SiO2 (space group Pna21) by DFT (PBE) => a-axis length 5.133 angstrom, lattice parameter b 7.114 angstrom, unit-cell edge length c 5.084 angstrom, density ρ 2.150 g/cm³, mean nearest-neighbor separation 1.625 angstrom, shortest nearest-neighbor distance 1.625 angstrom [experimental value: SiO2 (amorphous, fused quartz fiber): density 2.2 g/cm³]
C1b MnNiSb(1 1 0) surface, 10.3-Å-thick slab by DFT (PBEsol) => mean nearest-neighbor separation 2.472 angstrom, film thickness (nucleus to nucleus) 8.442 angstrom, shortest nearest-neighbor distance 2.373 angstrom
ordered TiSi₀.₅Ge₀.₅ (space group Pmmm), point defect As(Ge), 1 out of 8 by SevenNet-l3i5 (machine-learned potential) (remark: doubtful: it relaxed to a cell whose proportions differ from the given one's by over 8%) => substitution energy -0.06 eV
YLuCl6, Te substituting for Cl in a sheet, 1 in 24 by RPBE => ionization energy 6.29 eV
Tl₄K₃CsO₄ (space group P1) by PBEsol+D3(BJ) (remark: doubtful: it includes the strain energy of another functional's geometry) => enthalpy of formation -1.04 eV/atom
ordered MgSe₀.₄Te₀.₆(1 0 0) surface (space group C2/m), 13.7-Å-thick slab by rSCAN => electron affinity 3.78 eV
PtTiSi₂(0 1 0) surface (space group Pmc2₁), 14.0-Å-thick slab by DFT (r2SCAN) => work function Φ 4.85 eV
beta-silicon nitride, point defect N(Si)⁰, 28-atom supercell, N-rich conditions by DFT (PBE) => energy of formation 7.41 eV
cristobalite-type aluminium phosphate(1 0 0) surface (space group I4̄), 5.1-Å-thick slab by DFT (PBE) => ionization energy 8.39 eV
HfTiO4 (space group P2/c), (001) surface, 10.1 Å film by DFT (PBEsol) => ionization energy 6.04 eV
TiZrHfSiO₈ (space group P2) by DFT (PBEsol) => cell volume per atom 11.9 Å³ per atom
SnAu₂Sc₂Ge (space group P4̄m2), point defect Snᵢ⁰, simulation box of 24 atoms by DFT (r2SCAN) => displacement d_max of the most displaced host atom 2.614 angstrom
silver tantalate (AgTaO₃) (space group R3̄c), point defect Ti(Ta), 1 out of 8 by SCAN (remark: doubtful: the moment doesn't fit the electron count, so bands are partly filled on this k-mesh) => total spin magnetic moment of the cell 0.747 μ_B, maximum atom-resolved spin moment 0.053 μ_B
TaTiSi₄ (space group P2₁/m) by WC => D(E) averaged from about 0.4 eV below to about 0.4 eV above E_F 0.412 states/eV per atom
hübnerite (manganese(II) tungstate), (0 0 1) slab, 5.0-Å-thick slab by DFT (PBEsol) => electron affinity 4.18 eV
gallium(III) phosphide (GaP) (space group R3̄m) by hybrid DFT (HSE06) => calculated widest DOS gap near the Fermi level E_F 1.413 eV, calculated ε(lowest unoccupied) − ε(highest occupied) 1.413 eV [experimental value: GaP (zincblende, F-43m): band gap 2.25 eV (indirect)]
beta-Ge3N4 (space group P63/m) by PBEsol+D3 => calculated band gap E_g 2.17 eV
tricopper silicide (Cu₃Si), (100) thin film, thickness of about 7 Å, with substitution of the outermost Cu by Ag by DFT (LDA) => D(E) averaged from about 0.2 eV below to about 0.2 eV above E_F 0.337 states/eV per atom
GeLuScTiO₆ (space group R3) by RPBE (remark: doubtful) => conduction-band effective mass 1.78 m_e
α-LiAlO2 (space group R-3m), Cd substituting for Li, 1 in 16 by DFT (PBEsol) => total spin magnetic moment of the cell 0.926 μ_B, maximum atom-resolved spin moment 0.190 μ_B
sodium azide (NaN₃) (space group C2/m), (1 0 0) slab, 17.7-Å-thick slab by r2SCAN+D3(BJ) => electron affinity 1.24 eV
aluminium tantalate (AlTaO₄) (space group C2/m) by DFT (LDA) (remark: doubtful: it includes the strain energy of another functional's geometry) => enthalpy of formation -3.35 eV/atom
AlGa₃As₂Sb₂ (space group P3m1) by PBE+D3 (remark: doubtful: it includes the strain energy of another functional's geometry) => enthalpy of formation -0.25 eV/atom
MoW₂Si₄Ge₂(0 0 1) surface (space group C2), 20.1-Å-thick slab by HSEsol => work function Φ 4.35 eV
cadmoselite (cadmium selenide), (101̄0) slab, 11.2-Å-thick slab by hybrid DFT (HSE06) => ionization energy 6.22 eV [experimental value: CdSe (P63mc): ionisation energy 6.65 eV]
NbZrHf₂Sr₄O₁₂ (space group I4/mmm) by DFT (PBE) => cell volume per atom 14.1 Å³ per atom
ZrHfSSe₃ (space group C2/m) by r2SCAN+D3(BJ) => cell volume per atom 24.6 Å³ per atom
ordered Al₀.₂₅Ga₀.₇₅P (space group P4̄3m), point defect Si(Ga), 1 out of 12 by DFT (r2SCAN) => a-axis length 5.444 angstrom, ⟨d⟩ from the doped site to its 4 NNs 2.283 angstrom, relative change in mean atomic volume -0.848 %
tin(IV) selenide (SnSe₂) (space group P6₂22), (112̄0) slab, 10.0-Å-thick slab by r2SCAN+D3(BJ) (remark: doubtful: it includes the strain energy of another functional's geometry) => surface energy per unit area 0.38 J m⁻²
hafnium trisulfide (HfS₃) (space group P2₁/m) by PBE+D3(BJ) => calculated band gap E_g 1.02 eV [experimental value: optical gap 2.8 eV (ZrSe3 type, optical absorption)]
ordered Cd₀.₂Hg₀.₈Se(1 0 0) surface (space group I4̄m2), 6.6-Å-thick slab by DFT (PBE) => surface energy per unit area 0.18 J m⁻²
STO (SrTiO₃) (space group Pm), point defect Ni(Ti), 1 out of 6 by DFT (PBEsol) => a-axis length 3.867 angstrom, lattice parameter b 3.870 angstrom, unit-cell edge length c 3.866 angstrom, ⟨d⟩ from the doped site to its 6 NNs 1.889 angstrom, relative change in mean atomic volume -2.280 %